## ThGeS in I4/mmm
DFT-r2SCAN results
unscreened plasma frequency: 4.44 eV
√⟨v_F²⟩: 8.57 ×10⁵ m/s
ρ_0 × λ: 22.8 ×10⁻¹⁶ Ω m²
lowest plasma frequency ω_p: 1.24 eV
plasma frequency along the direction where it is highest: 5.36 eV
resistivity–mean free path product along the best axis: 15.8 ×10⁻¹⁶ Ω m²

## La2MnRu2 in Immm
DFT-r2SCAN results
unscreened plasma frequency: 3.03 eV
√⟨v_F²⟩: 3.65 ×10⁵ m/s
ρ_0 × λ: 21.9 ×10⁻¹⁶ Ω m²
lowest plasma frequency ω_p: 2.78 eV
plasma frequency along the direction where it is highest: 3.18 eV
resistivity–mean free path product along the best axis: 21.3 ×10⁻¹⁶ Ω m²